When the Ni19Ge12(101) surface (C2) (no spin) is calculated with DFT-r2SCAN, the E_surf is 1.6 J/m².
We ran DFT-r2SCAN on the LiRh3(011) surface (Imm2) and found that its E_surf is 2.0 J/m².
When BiInSe3 (R3m) is calculated with HSE06+D3, the volume per atom is 26 Å3/atom.
When the ZrZn2In(111) surface (P4/mmm) is calculated with RPBE, the O adsorption energy (RPBE) is -1.31 eV, the ΔE_ads(CO) at the RPBE level is -1.31 eV and the ΔE_O* − ΔE_CO* from RPBE is 0.00 eV.
We ran r2SCAN+rVV10 on Sc4CNS2 (P2/m) and found that its volume per atom is 15 Å3/atom.
We ran DFT-r2SCAN on the Sc2Zr5O13(02-21) surface (R3) and found that its E_surf is 1.4 J/m².
We ran r2SCAN+rVV10 on the In2SbSe(111) surface (P4/mmm) and found that its E_surf is 0.6 J/m².
We ran DFT-r2SCAN on NaAg2SbO4 (P4122) and found that its density is 6.50 g/cm3 and its cohesive energy is 3.74 eV atom⁻¹.